DFT results

Sc6AlN7 (#71), -0.8% biaxial strain in the (001) plane by PET-OMAD-S (machine-learned potential) -> frequency of the lowest Γ-point optical mode (negative values denote imaginary frequencies) 126.2 cm-1
VMoGe4 (#12) by PBEsol -> bulk modulus B0 163 GPa